Q: What does r2SCAN give for the (111) surface of CuGeF6 [P-1] (ending in F over 2 F, from the bulk band edges)?
A: The ionization potential (IP) is 8.14 eV.

Q: What does r2SCAN give for an excess electron self-trapped as a small polaron in hexagonal Be3ZnRbF9 [P-6c2]?
A: The trapping energy E_trap is 0.97 eV, the Ec − Et is 3.73 eV, the strain energy of the distorted lattice is 2.76 eV and the barrier height for site-to-site hopping is 0.83 eV.

Q: What does r2SCAN give for the (100) face of cubic Al4Pt13Y6 [Im-3m] (outermost layer 4 Pt, subsurface Y and, on the other side, outermost layer Y4Pt5, subsurface 4 Pt)?
A: The average surface energy of the two slab faces is 1.63 J m⁻² and the mean direction-averaged surface stress (tensile positive) is 0.8 N/m.

Q: What does r2SCAN give for the (211) surface of Zr6ZnSn [Pm-3] (ending in 2 Zr over Zr2ZnSn)?
A: The specific surface energy is 1.62 J m⁻².